| Formula | Space group | Case | Functional | Energy relative to the unstrained cell [meV/atom] | Shear stress [GPa] |
|---|---|---|---|---|---|
| rhombohedral Ge9Si | R3m | under +2.25% shear between [1-100] and [0001] | PET-OMat-S (machine-learned potential) | 1.566 | 0.891 |